r²SCAN predicts that La3Pd8Zn3 [C2/m] has an average partial charge on lanthanum by Bader partitioning of 1.59 e, an average partial charge on palladium by Bader partitioning of -0.67 e and an average partial charge on zinc by Bader partitioning of 0.19 e.
r²SCAN gives TiAuGa2 [P4/mmm] an average partial charge on titanium by Bader partitioning of 1.32 e, an average partial charge on gold by Bader partitioning of -1.19 e and an average partial charge on gallium by Bader partitioning of -0.07 e.